r2SCAN+rVV10 predicts that a trigonal La$_2$EuO$_3$(10$\bar{1}$2) slab in P$\bar{3}$m1, trigonal has a work function φ of 2.62 eV.